Simulation summary

compound; symmetry; case; method; result
Hg4Sr2Ba; Immm, no. 71; biaxial ε_∥ = -3%, (001) plane; PET-OMat-S (machine-learned potential); atomic volume 34 Å³ per atom
VZr2S4Se2; P3m1, no. 156; pressure: 6 GPa; optPBE-vdW; "DOS within ~0.2 eV of E_F 0.391 states/eV per atom; spin polarization around the Fermi energy -28.67 %; largest atomic spin magnetic moment 0.807 μ_B"